Calculated properties

crystal	space group	functional	mean atomic volume [Å³/atom]
In32P31O	P-43m	r2SCAN+rVV10	25.2
Nd<sub>2</sub>O<sub>4</sub>	#12	HSE06	14.5